First-principles data

1. C2H9BKN (P21/c), N vacancy, in equilibrium with the phases into which the crystal would decompose: r2SCAN+rVV10 with HSE06 band edges formation energy with Fermi level in mid gap 0.51 eV
2. triclinic Bi₄O₇ (P1̄), Cl_O center, 2i site at (0.1, 0.68, 0.54), in equilibrium with the host's decomposition products: r2SCAN with HSE06 band edges (remark: further charges may be stable) formation energy with Fermi level in mid gap 1.80 eV